At the HSE06 on r2SCAN geometries level, an In atom (bonded to 6 O; to 5 O without the defect; 2.45 Å from the defect) at interstitial H (charge +1; as a hydroxyl; nearest metals In at 2.4 Å, In at 2.6 Å, Ga at 2.9 Å, Ga at 3.0 Å and Zn at 3.2 Å) in low-density a-InGaZnO4 (ρ = 5.24 g/cm³) (remark: such values missed their lab check, which had only other elements; a learned potential made the glass) shows a quadrupole coupling C_Q of ¹¹⁵In of 222 MHz.

At the HSE06 on r2SCAN geometries level, an In atom (bonded to 6 O; 2.79 Å from the defect) at interstitial H (charge +1; as a hydroxyl; nearest metals In at 2.6 Å, In at 2.8 Å, Ga at 2.8 Å, In at 2.9 Å and Ga at 3.1 Å) in amorphous In-Ga-Zn-O (In:Ga:Zn = 2:1:1) (remark: such values missed their lab check, which had only other elements; a learned potential made the glass) shows a quadrupole coupling C_Q of ¹¹⁵In of 140 MHz.

At the r2SCAN level, an In atom (bonded to 5 O; 3.45 Å from the defect) (the higher in coupling of 2 such) at an O vacancy holding one H (charge -1; as H on metal; the missing O was bonded to 2 In and 1 Ga; nearest metals In at 2.0 Å, In at 2.0 Å, In at 3.4 Å, In at 3.4 Å and In at 3.5 Å) in amorphous In-Ga-O with In:Ga = 3:1 (remark: such values missed their lab check, which had only other elements; a learned potential made the glass; metals trap two of the electrons, and in HSE06 such forms are almost never as stable as charge +1) shows a quadrupole coupling C_Q of ¹¹⁵In of 278 MHz and a field-gradient asymmetry η of 0.35.

At the HSE06 on r2SCAN geometries level, an In atom (bonded to 6 O; 3.28 Å from the defect) at an O vacancy holding one H (charge -1; as H on metal; the missing O was bonded to 2 In and 1 Ga; nearest metals In at 1.7 Å, In at 1.8 Å, In at 2.1 Å, In at 3.0 Å and In at 3.6 Å) in amorphous In-Ga-Zn oxide (In:Ga:Zn = 4:1:1) (remark: such values missed their lab check, which had only other elements; a learned potential made the glass; it may ionize in a larger cell; metals trap two of the electrons, and in HSE06 such forms are almost never as stable as charge +1; the sign means little, as η is near 1) shows a quadrupole coupling C_Q of ¹¹⁵In of 226 MHz.

According to HSE06 on r2SCAN geometries, an In atom (bonded to 6 O; 2.88 Å from the defect) at interstitial H (charge +1; as a hydroxyl; nearest metals In at 2.9 Å, In at 2.9 Å, In at 2.9 Å, In at 3.1 Å and In at 3.1 Å) in amorphous form of In2O3 (remark: such values missed their lab check, which had only other elements; a learned potential made the glass) has a quadrupole coupling C_Q of ¹¹⁵In of -210 MHz.

At the HSE06 on r2SCAN geometries level, an In atom (bonded to 5 O at 2.08 to 2.19 Å) in amorphous In-Zn-O with In:Zn = 1:3 (defect-free, melt-quenched sample 1) (remark: such values missed their lab check, which had only other elements; a learned potential made the glass) shows a quadrupole coupling C_Q of ¹¹⁵In of 240 MHz.

At the LAK on r2SCAN geometries level, an In atom (bonded to 6 O; 3.78 Å from the defect) at interstitial H (charge -1; as H on metal; nearest metals In at 1.8 Å, Ga at 1.8 Å, Zn at 2.8 Å, Ga at 3.0 Å and In at 3.1 Å) in amorphous In-Ga-Zn-O (In:Ga:Zn = 2:3:1) (remark: such values missed their lab check, which had only other elements; a learned potential made the glass; usually not the lowest form at this charge) shows a quadrupole coupling C_Q of ¹¹⁵In of 189 MHz.

According to HSE06 on r2SCAN geometries, an In atom (bonded to 6 O at 2.06 to 2.43 Å) in amorphous In-Ga-Zn-O (In:Ga:Zn = 10:1:1) (defect-free, melt-quenched sample 1) (remark: such values missed their lab check, which had only other elements; a learned potential made the glass) has a quadrupole coupling C_Q of ¹¹⁵In of -201 MHz.

According to r2SCAN, an In atom (bonded to 5 O; 2.54 Å from the defect) at an O vacancy (charge 0; the missing O was bonded to 3 In and 1 Zn; nearest metals Zn at 1.6 Å, In at 1.9 Å, In at 2.5 Å, In at 2.9 Å and In at 3.1 Å) in amorphous In-Ga-Zn-O (In:Ga:Zn = 3:1:2) (remark: such values missed their lab check, which had only other elements; a learned potential made the glass; it may ionize in a larger cell) has a quadrupole coupling C_Q of ¹¹⁵In of 213 MHz and a field-gradient asymmetry η of 0.46.

According to HSE06 on r2SCAN geometries, an In atom (bonded to 6 O; 3.85 Å from the defect) at an O vacancy (charge +2; the missing O was bonded to 3 In and 1 Ga; nearest metals In at 2.0 Å, In at 2.4 Å, In at 2.7 Å, Ga at 2.9 Å and In at 3.2 Å) in amorphous In-Ga-Zn-O (In:Ga:Zn = 4:2:3) (remark: such values missed their lab check, which had only other elements; a learned potential made the glass) has a quadrupole coupling C_Q of ¹¹⁵In of -168 MHz.

According to LAK on r2SCAN geometries, an In atom (bonded to 5 O; 3.75 Å from the defect) at interstitial H (charge +1; as a hydroxyl; nearest metals Ga at 2.5 Å, Zn at 2.7 Å, In at 2.8 Å, Ga at 3.4 Å and Ga at 3.4 Å) in amorphous In-Ga-Zn-O (In:Ga:Zn = 1:3:2) (remark: such values missed their lab check, which had only other elements; a learned potential made the glass) has a quadrupole coupling C_Q of ¹¹⁵In of -304 MHz.

According to r2SCAN, an In atom (bonded to 4 O; to 5 O without the defect; 2.25 Å from the defect) at an O vacancy holding two H (charge +2; as one H on metal and a hydroxyl; the missing O was bonded to 2 In and 1 Ga; nearest metals Ga at 1.9 Å, In at 2.3 Å, In at 2.3 Å, Ga at 3.6 Å and In at 3.7 Å) in amorphous In-Ga-O with In:Ga = 1:1 (remark: such values missed their lab check, which had only other elements; a learned potential made the glass) has a quadrupole coupling C_Q of ¹¹⁵In of -239 MHz and a field-gradient asymmetry η of 0.37.

At the LAK on r2SCAN geometries level, an In atom (bonded to 6 O at 2.05 to 2.46 Å) in amorphous In-Ga-Zn-O (In:Ga:Zn = 2:2:1) (defect-free, melt-quenched sample 2) (remark: such values missed their lab check, which had only other elements; a learned potential made the glass) shows a quadrupole coupling C_Q of ¹¹⁵In of 299 MHz.